HfSiO4 (I4_1/amd, tetragonal), Hf-site Sc (Sc_Hf), total magnetic moment 2 μB for q = +1 and 1 μB for q = 0; HSE06 (remark: the same atoms are lower as another defect; such values missed their lab check); 1D effective phonon energy ħΩ, charge +1, +1/0 CCD 31 meV; ΔE_rel at q = 0, initial geometry q = +1 1.21 eV; HR factor, q = 0, starting at the q = +1 geometry 26; 1D effective phonon energy ħΩ, charge 0, +1/0 CCD 39 meV; emission bandwidth at 0 K for electron capture by a center of charge +1 0.53 eV
monoclinic ZrO2 (P2_1/c, monoclinic), Zr-site Mg (Mg_Zr), total magnetic moment 2 μB for q = +2 and 1 μB for q = +1; DD-r²SCAN (remark: the same atoms are lower as another defect; such values missed their lab check); 1D effective phonon energy ħΩ, charge +2, +2/+1 CCD 33 meV; ΔE_rel at q = +1, initial geometry q = +2 1.34 eV; HR factor, q = +1, starting at the q = +2 geometry 32; 1D effective phonon energy ħΩ, charge +1, +2/+1 CCD 37 meV; emission bandwidth at 0 K for electron capture by a center of charge +2 0.58 eV
diamond cubic Si (Fd-3m), C on Si's site next to In on Si's site, net spin 1 μB at charge 0 and 0 μB at charge -1; HSE06 (remark: depends on the cell's size; such values missed their lab check); 1D effective phonon energy ħΩ, charge 0, 0/-1 CCD 20 meV; ΔE_rel at q = -1, initial geometry q = 0 0.07 eV; HR factor, q = -1, starting at the q = 0 geometry 2.6; 1D effective phonon energy ħΩ, charge -1, 0/-1 CCD 28 meV; emission bandwidth at 0 K for electron capture by a center of charge 0 0.12 eV
InGaZnO4 (P2/m, monoclinic), defect pair of O-site F and Zn-site Li (F_O–Li_Zn), cation-ordered structure, O site coordinated by 3 In + 1 Zn, average distance 2.12 Å, total magnetic moment 1 μB for q = +1 and 0 μB for q = 0, metastable configuration for q = +1; HISS (remark: such values missed their lab check); 1D effective phonon energy ħΩ, charge +1, +1/0 CCD 31 meV; ΔE_rel at q = 0, initial geometry q = +1 1.43 eV; HR factor, q = 0, starting at the q = +1 geometry 37; 1D effective phonon energy ħΩ, charge 0, +1/0 CCD 35 meV; emission bandwidth at 0 K for electron capture by a center of charge +1 0.56 eV